Calculated properties

Formula & Symmetry & System & Theory & Volume per atom [Å3/atom] \\
\hline
TaMo5N6 & C2/m & -1.2% uniaxial strain along [010] & PBEsol & 9.9 \\